Relaxed structures from a DFT study of B on Ga's site at the Ga core of the 30° Shockley partial in GaAs (F-43m)

They can include metastable forms and reference structures, such as a clean host or a free molecule. Learned potentials proposed many of the starting structures, and made any amorphous part.

The defect in the dipole's cell (As288BGa287, charge +1, net moment 1 μB), relaxed in r2SCAN:
576
Lattice="21.4436 -19.6645 0.9696 20.3312 19.6645 -0.8532 0 0 16.0337" pbc="T T T"
As 12.494 9.407 -0.364
Ga 28.728 10.213 -0.286
As 17.195 6.135 -0.186
As 24.151 6.123 -0.152
Ga 19.515 6.944 -0.153
Ga 26.455 6.94 -0.206
As 19.487 9.397 -0.167
As 26.427 9.389 -0.211
Ga 14.827 10.219 -0.238
Ga 21.804 10.209 -0.161
As 14.852 12.683 -0.214
Ga 24.114 13.477 -0.154
As 21.916 2.852 -0.071
Ga 17.261 3.683 -0.119
Ga 24.217 3.673 -0.098
As 21.804 12.663 -0.127
Ga 17.185 13.492 -0.138
As 17.243 15.949 -0.053
As 24.135 15.931 -0.08
Ga 19.577 16.779 -0.025
As 12.971 -0.459 0.14
Ga 15.217 0.412 0.052
Ga 22.041 0.4 0.05
Ga 26.882 -2.848 0.243
Ga 12.99 -2.92 0.286
As 31.619 -3.595 0.38
Ga 10.732 -6.309 0.468
Ga 31.618 -6.08 0.491
As 10.759 -3.899 0.474
As 8.396 -7.017 0.594
Ga 6.1 -2.905 0.717
Ga 33.926 -2.769 0.851
As 6.135 -0.43 0.856
Ga 3.896 0.441 0.962
As 41.199 -0.422 1.098
Ga 38.909 0.418 1.156
As 4.219 2.883 1.2
As 33.959 -0.268 1.293
Ga 6.581 3.685 1.264
As 6.637 6.143 1.367
Ga 34.478 3.702 1.488
As 34.506 6.15 1.527
Ga 8.982 6.928 1.555
Ga 11.329 10.251 1.614
As 32.218 2.744 1.689
As 11.428 2.807 1.681
As 13.689 6.13 1.719
Ga 29.917 6.977 1.67
As 29.899 9.418 1.694
As 9.581 -0.624 1.761
Ga 13.744 3.673 1.796
Ga 27.67 3.69 1.835
As 27.623 6.14 1.79
Ga 16.016 6.948 1.803
As 15.999 9.406 1.78
As 22.96 9.391 1.84
Ga 18.325 10.216 1.834
Ga 25.269 10.202 1.802
As 25.263 12.653 1.832
B 32.215 0.694 1.86
As 18.434 2.858 1.909
As 25.383 2.855 1.91
Ga 20.745 3.673 1.919
As 20.679 6.125 1.86
Ga 22.99 6.939 1.851
As 18.337 12.673 1.868
Ga 20.658 13.488 1.888
As 30.394 -0.256 1.996
Ga 25.545 0.404 2.014
As 20.706 15.944 1.97
Ga 23.023 16.774 1.953
As 16.283 -0.416 2.112
As 23.242 -0.418 2.053
Ga 11.765 0.393 2.073
Ga 18.582 0.409 2.069
As 18.732 -16.784 2.203
Ga 21.046 -15.951 2.171
As 21.111 -13.496 2.248
As 21.052 -3.685 2.19
Ga 16.413 -2.869 2.215
Ga 23.366 -2.869 2.193
Ga 16.486 -12.691 2.306
Ga 23.433 -12.675 2.259
As 16.497 -10.237 2.331
As 23.462 -10.215 2.287
Ga 18.808 -9.412 2.287
Ga 25.789 -9.395 2.331
As 18.792 -6.958 2.272
As 25.796 -6.929 2.306
Ga 14.159 -6.161 2.349
Ga 21.105 -6.139 2.256
As 14.12 -3.707 2.305
As 28.117 -3.614 2.286
Ga 30.458 -2.746 2.332
Ga 28.128 -6.093 2.375
Ga 9.557 -3.013 2.405
As 30.45 -10.259 2.482
Ga 11.879 -9.444 2.463
As 11.864 -7.003 2.493
As 32.791 -6.934 2.53
Ga 7.236 -6.207 2.612
Ga 35.127 -6.131 2.737
As 7.251 -3.761 2.666
Ga 7.49 0.411 2.743
As 35.17 -3.659 2.812
Ga 37.531 -2.877 2.922
As 2.822 -0.425 2.971
Ga 0.537 0.422 3.029
As 37.703 -0.416 3.122
Ga 35.421 0.446 3.199
As 7.795 2.825 3.257
As 35.624 2.894 3.462
Ga 33.381 6.978 3.549
Ga 10.17 3.584 3.606
Ga 31.073 3.753 3.641
As 10.164 6.07 3.592
As 12.494 9.406 3.646
As 31.073 6.186 3.654
Ga 12.493 6.929 3.697
Ga 28.74 10.215 3.714
As 14.928 2.853 3.844
As 28.815 2.887 3.85
As 17.189 6.128 3.823
Ga 26.46 6.951 3.798
As 19.488 9.396 3.84
As 26.432 9.399 3.795
Ga 14.823 10.229 3.767
Ga 21.806 10.211 3.848
As 14.839 12.698 3.789
Ga 29.004 0.441 3.942
As 21.919 2.854 3.933
Ga 17.254 3.673 3.893
Ga 24.217 3.676 3.905
As 24.157 6.127 3.853
Ga 19.511 6.941 3.856
As 21.815 12.668 3.88
Ga 17.174 13.495 3.871
Ga 24.129 13.487 3.853
As 24.179 15.945 3.925
As 26.713 -0.411 4.037
Ga 22.071 0.404 4.041
As 17.224 15.953 3.957
Ga 19.555 16.778 3.984
As 19.776 -0.417 4.063
Ga 15.06 0.409 4.085
As 22.183 -16.782 4.168
Ga 24.514 -15.952 4.18
Ga 17.599 -15.949 4.226
As 17.583 -3.692 4.215
As 24.553 -3.681 4.218
Ga 19.885 -2.869 4.184
Ga 26.873 -2.858 4.249
As 12.735 -0.438 4.196
As 17.642 -13.496 4.295
As 24.585 -13.497 4.266
Ga 19.955 -12.675 4.259
Ga 26.917 -12.685 4.329
As 19.971 -10.221 4.288
As 26.952 -10.222 4.349
Ga 15.35 -9.419 4.346
Ga 22.289 -9.404 4.286
As 15.33 -6.97 4.337
As 22.277 -6.949 4.268
Ga 17.634 -6.144 4.276
Ga 24.599 -6.136 4.292
Ga 12.943 -2.887 4.297
As 13.05 -10.252 4.431
As 29.3 -6.932 4.408
As 31.663 -3.598 4.409
Ga 29.285 -9.409 4.457
Ga 10.673 -6.145 4.484
Ga 31.63 -6.086 4.502
As 10.639 -3.666 4.497
As 8.387 -7.001 4.6
Ga 6.168 -2.906 4.719
Ga 34.023 -2.879 4.843
As 6.409 -0.441 4.814
Ga 4.082 0.415 4.934
As 41.12 -0.421 5.112
As 34.329 -0.436 5.214
Ga 38.828 0.422 5.174
As 4.247 2.872 5.198
Ga 32.221 0.653 5.32
Ga 6.596 3.674 5.258
As 6.646 6.137 5.363
Ga 34.533 3.775 5.489
As 34.534 6.206 5.544
Ga 8.986 6.927 5.556
Ga 11.328 10.249 5.624
As 11.386 2.784 5.712
As 32.227 3.021 5.651
As 13.677 6.113 5.732
Ga 29.914 6.972 5.685
As 29.899 9.414 5.699
Ga 13.724 3.649 5.814
Ga 27.651 3.7 5.848
As 27.616 6.145 5.798
Ga 16.008 6.94 5.81
As 15.994 9.402 5.783
As 22.959 9.388 5.848
Ga 18.322 10.212 5.84
Ga 25.268 10.198 5.811
As 25.257 12.646 5.846
As 18.44 2.858 5.915
As 25.37 2.857 5.918
Ga 20.75 3.673 5.925
As 20.681 6.125 5.867
Ga 22.992 6.937 5.857
As 18.337 12.67 5.87
Ga 20.659 13.488 5.89
Ga 23.028 16.78 5.945
As 30.164 -0.397 5.995
Ga 18.6 0.409 6.04
Ga 25.519 0.407 6.027
As 20.71 15.945 5.966
As 16.308 -0.422 6.059
As 23.223 -0.42 6.064
As 18.715 -16.785 6.217
Ga 21.035 -15.953 6.183
As 21.05 -3.684 6.202
Ga 16.415 -2.874 6.207
Ga 23.362 -2.87 6.201
As 21.101 -13.498 6.257
Ga 16.51 -12.66 6.317
Ga 23.422 -12.676 6.268
As 16.507 -10.214 6.344
As 23.451 -10.22 6.295
Ga 18.817 -9.401 6.299
Ga 25.778 -9.409 6.342
As 18.794 -6.95 6.285
As 25.777 -6.949 6.314
Ga 14.164 -6.165 6.342
Ga 21.107 -6.136 6.266
As 14.123 -3.712 6.282
As 28.075 -3.667 6.294
Ga 30.41 -2.842 6.345
Ga 11.628 0.382 6.27
Ga 11.879 -9.45 6.434
As 11.868 -7.009 6.432
Ga 28.105 -6.131 6.387
As 30.45 -10.26 6.488
As 32.791 -6.938 6.548
Ga 7.23 -6.219 6.63
Ga 9.524 -3.012 6.622
As 7.226 -3.779 6.712
Ga 35.128 -6.148 6.768
As 35.173 -3.684 6.87
Ga 37.523 -2.878 6.946
As 2.853 -0.416 6.906
Ga 7.347 0.431 6.945
Ga 0.561 0.422 6.979
As 37.675 -0.415 7.178
As 9.515 -0.618 7.253
Ga 35.387 0.461 7.315
As 7.756 2.85 7.285
As 35.599 2.91 7.482
Ga 10.148 3.601 7.629
As 10.154 6.081 7.603
Ga 33.374 7.003 7.57
Ga 31.059 3.752 7.708
As 31.069 6.193 7.678
Ga 12.488 6.931 7.706
As 12.494 9.405 7.655
Ga 28.73 10.208 7.719
As 28.8 2.889 7.849
As 17.195 6.137 7.831
Ga 26.455 6.941 7.814
As 19.486 9.398 7.849
As 26.427 9.389 7.805
Ga 14.827 10.216 7.778
As 14.852 12.679 7.804
As 14.951 2.852 7.851
As 21.914 2.851 7.944
Ga 17.263 3.684 7.898
Ga 24.214 3.671 7.922
As 24.152 6.122 7.863
Ga 19.515 6.944 7.864
Ga 21.803 10.209 7.857
As 21.802 12.664 7.89
Ga 17.184 13.49 7.878
Ga 24.113 13.477 7.863
As 24.133 15.931 7.937
As 26.677 -0.418 8.043
Ga 28.953 0.45 7.971
As 17.245 15.947 7.962
Ga 19.577 16.779 7.99
As 19.739 -0.414 8.077
Ga 15.219 0.412 8.069
Ga 22.044 0.4 8.055
As 22.189 -16.784 8.167
Ga 17.584 -15.951 8.241
Ga 24.521 -15.957 8.178
As 17.568 -3.684 8.225
As 24.542 -3.688 8.226
Ga 19.873 -2.866 8.192
As 12.972 -0.459 8.158
As 17.64 -13.497 8.307
As 24.586 -13.502 8.265
Ga 19.953 -12.679 8.271
Ga 26.921 -12.699 8.331
As 19.971 -10.224 8.298
Ga 22.287 -9.409 8.297
As 15.317 -6.957 8.349
As 22.274 -6.954 8.277
Ga 17.625 -6.137 8.287
Ga 24.593 -6.143 8.302
Ga 12.991 -2.92 8.302
Ga 26.859 -2.867 8.261
As 13.031 -10.216 8.444
As 26.951 -10.234 8.356
Ga 15.342 -9.408 8.358
As 29.293 -6.943 8.42
As 31.646 -3.6 8.428
Ga 29.283 -9.419 8.466
Ga 10.733 -6.309 8.482
Ga 31.622 -6.085 8.516
As 10.76 -3.9 8.489
As 8.397 -7.021 8.605
Ga 6.099 -2.907 8.734
Ga 34.001 -2.81 8.872
As 6.131 -0.431 8.872
Ga 3.89 0.44 8.978
As 41.203 -0.421 9.104
Ga 38.914 0.418 9.163
As 4.217 2.881 9.217
As 34.152 -0.365 9.277
Ga 6.58 3.683 9.281
As 6.635 6.141 9.384
Ga 34.486 3.759 9.523
As 34.529 6.196 9.551
Ga 8.981 6.925 9.572
Ga 11.327 10.247 9.633
As 11.428 2.807 9.698
As 32.19 2.996 9.695
As 13.689 6.13 9.736
Ga 29.904 7.001 9.695
As 29.895 9.435 9.71
As 9.58 -0.625 9.779
Ga 13.744 3.673 9.813
As 27.62 6.138 9.81
Ga 16.016 6.949 9.821
As 15.997 9.408 9.799
Ga 25.272 10.202 9.82
As 25.263 12.652 9.848
As 18.437 2.858 9.926
As 25.379 2.855 9.931
Ga 20.748 3.671 9.939
Ga 27.67 3.686 9.881
As 20.681 6.124 9.877
Ga 22.993 6.937 9.87
As 22.962 9.389 9.857
Ga 18.324 10.217 9.851
As 18.335 12.674 9.887
Ga 20.656 13.49 9.906
As 30.041 -0.412 9.988
Ga 25.51 0.404 10.04
As 20.702 15.946 9.989
Ga 23.02 16.774 9.971
As 16.29 -0.415 10.129
As 23.217 -0.422 10.07
Ga 11.765 0.392 10.09
Ga 18.591 0.409 10.086
As 18.726 -16.786 10.22
Ga 21.041 -15.956 10.187
As 21.046 -3.686 10.206
Ga 16.416 -2.867 10.232
Ga 23.357 -2.873 10.21
As 21.106 -13.502 10.264
Ga 16.502 -12.663 10.326
Ga 23.427 -12.685 10.275
As 16.505 -10.216 10.349
As 23.45 -10.229 10.304
Ga 18.815 -9.403 10.305
Ga 25.774 -9.418 10.348
As 18.792 -6.952 10.288
As 25.767 -6.961 10.323
Ga 21.104 -6.138 10.273
As 14.122 -3.704 10.321
As 28.049 -3.685 10.305
Ga 30.365 -2.829 10.344
Ga 14.161 -6.157 10.366
Ga 28.091 -6.143 10.395
Ga 9.557 -3.015 10.421
Ga 32.167 0.655 10.384
As 30.448 -10.263 10.5
Ga 11.879 -9.438 10.482
As 11.866 -6.997 10.509
As 32.793 -6.94 10.554
Ga 7.238 -6.213 10.627
As 7.252 -3.766 10.682
Ga 35.132 -6.152 10.768
Ga 7.487 0.41 10.76
As 35.187 -3.693 10.853
Ga 37.542 -2.889 10.947
As 2.815 -0.425 10.988
Ga 0.528 0.421 11.048
As 37.78 -0.436 11.154
Ga 35.505 0.375 11.243
As 7.794 2.824 11.274
As 35.616 2.86 11.47
Ga 10.169 3.583 11.623
As 10.163 6.07 11.61
Ga 33.381 6.995 11.576
Ga 31.08 3.848 11.712
As 31.055 6.259 11.697
Ga 12.492 6.929 11.715
As 12.494 9.405 11.665
Ga 28.741 10.213 11.741
As 17.19 6.127 11.84
Ga 26.464 6.95 11.821
As 26.433 9.399 11.815
Ga 14.823 10.227 11.792
As 14.84 12.694 11.823
As 14.929 2.853 11.861
As 28.842 2.862 11.864
Ga 17.255 3.672 11.91
Ga 24.222 3.672 11.932
As 24.161 6.125 11.873
Ga 19.512 6.941 11.873
As 19.489 9.396 11.857
Ga 21.807 10.211 11.864
As 21.815 12.668 11.896
Ga 17.174 13.492 11.894
Ga 24.129 13.487 11.87
As 24.178 15.946 11.942
Ga 28.912 0.385 12.014
As 21.922 2.854 11.954
As 17.224 15.949 11.988
Ga 19.554 16.777 12.008
As 19.78 -0.416 12.087
As 26.633 -0.424 12.081
Ga 15.064 0.409 12.102
Ga 22.077 0.404 12.074
As 22.179 -16.784 12.186
Ga 17.578 -15.958 12.242
Ga 24.51 -15.955 12.198
As 17.585 -3.688 12.234
As 24.531 -3.694 12.238
Ga 19.887 -2.867 12.204
As 12.737 -0.437 12.213
As 17.642 -13.502 12.311
As 24.582 -13.5 12.283
Ga 19.953 -12.681 12.277
Ga 26.915 -12.688 12.347
As 19.967 -10.225 12.306
Ga 22.284 -9.41 12.305
As 22.268 -6.956 12.287
Ga 17.637 -6.14 12.295
Ga 24.587 -6.147 12.311
Ga 12.944 -2.886 12.314
Ga 26.845 -2.869 12.272
As 26.949 -10.226 12.367
Ga 15.354 -9.409 12.366
As 15.333 -6.962 12.355
As 29.297 -6.938 12.424
As 31.656 -3.588 12.414
As 13.053 -10.238 12.452
Ga 29.283 -9.413 12.476
Ga 10.674 -6.144 12.502
Ga 31.624 -6.072 12.516
As 10.639 -3.665 12.514
As 8.388 -7.002 12.621
Ga 6.169 -2.908 12.735
As 6.406 -0.443 12.831
Ga 34.033 -2.849 12.861
Ga 32.254 0.643 12.868
Ga 4.079 0.414 12.951
As 41.129 -0.422 13.146
Ga 38.838 0.417 13.222
As 4.246 2.871 13.216
As 34.373 -0.434 13.27
Ga 6.595 3.674 13.275
As 6.646 6.137 13.381
Ga 34.51 3.759 13.491
As 34.538 6.196 13.556
Ga 8.986 6.928 13.574
Ga 11.327 10.255 13.64
As 11.386 2.783 13.729
As 32.234 2.964 13.651
As 13.677 6.112 13.749
Ga 29.914 6.979 13.74
As 29.898 9.421 13.737
Ga 13.724 3.648 13.83
Ga 27.675 3.687 13.849
As 27.62 6.138 13.82
Ga 16.008 6.938 13.828
As 15.996 9.398 13.803
Ga 25.268 10.198 13.829
As 18.44 2.858 13.933
As 25.385 2.855 13.944
Ga 20.75 3.672 13.945
As 20.681 6.124 13.884
Ga 22.992 6.937 13.874
As 22.96 9.388 13.865
Ga 18.323 10.21 13.858
As 25.257 12.647 13.863
As 18.34 12.668 13.89
Ga 20.661 13.487 13.909
As 30.255 -0.347 13.974
As 20.712 15.944 13.986
Ga 23.029 16.78 13.964
As 16.308 -0.422 14.078
As 23.228 -0.418 14.107
Ga 18.6 0.408 14.061
Ga 25.527 0.405 14.09
As 18.712 -16.786 14.232
Ga 21.031 -15.955 14.2
As 21.051 -3.683 14.224
Ga 16.415 -2.874 14.226
Ga 23.363 -2.869 14.227
As 21.1 -13.5 14.275
Ga 16.508 -12.662 14.33
Ga 23.422 -12.677 14.286
As 23.451 -10.221 14.313
Ga 18.817 -9.401 14.317
As 18.794 -6.95 14.304
As 25.777 -6.948 14.33
Ga 21.107 -6.136 14.287
As 14.123 -3.711 14.3
As 28.072 -3.661 14.304
Ga 30.389 -2.782 14.322
Ga 11.628 0.382 14.286
As 16.508 -10.215 14.362
Ga 25.778 -9.408 14.358
Ga 14.164 -6.164 14.361
Ga 28.103 -6.124 14.397
As 30.45 -10.259 14.506
Ga 11.879 -9.447 14.457
As 11.868 -7.007 14.452
As 32.789 -6.931 14.56
Ga 7.23 -6.219 14.649
Ga 9.524 -3.012 14.639
As 7.226 -3.779 14.729
Ga 35.121 -6.129 14.795
As 35.155 -3.66 14.905
As 2.857 -0.417 14.929
Ga 37.514 -2.871 14.971
Ga 0.565 0.422 15.007
Ga 7.347 0.431 14.96
As 37.659 -0.411 15.229
As 9.515 -0.618 15.268
Ga 35.353 0.455 15.346
As 7.757 2.85 15.302
As 35.604 2.903 15.483
Ga 10.148 3.601 15.645
As 10.154 6.081 15.62
Ga 33.374 6.991 15.578
Ga 31.115 3.673 15.715
As 31.09 6.136 15.711
Ga 12.488 6.932 15.722
As 14.949 2.851 15.867
As 28.827 2.885 15.862
Ga 29.093 0.454 15.988
As 19.737 -0.415 16.101
As 26.775 -0.401 16.084
As 22.19 -16.783 16.185
Ga 24.521 -15.955 16.196
As 17.567 -3.686 16.244
As 24.561 -3.676 16.247
Ga 19.873 -2.866 16.212
Ga 17.586 -15.953 16.258
As 17.639 -13.5 16.321
As 24.588 -13.499 16.283
Ga 19.953 -12.678 16.289
Ga 26.922 -12.695 16.349
As 19.973 -10.223 16.316
Ga 22.291 -9.404 16.316
As 22.282 -6.948 16.296
Ga 17.623 -6.139 16.305
Ga 24.604 -6.132 16.321
As 26.952 -10.229 16.373
Ga 15.34 -9.414 16.374
As 15.316 -6.962 16.367
As 29.293 -6.936 16.431
As 13.031 -10.226 16.461
Ga 29.283 -9.413 16.484
